Computed values

- Pt diffusion in bulk fcc Cu: r²SCAN (remark: this method missed its lab check) energy of the substitutional Pt above the most stable state of Pt there 0.00 eV, energy of the pair of substitutional Pt and a vacancy on Cu sites above the most stable state of Pt there 1.12 eV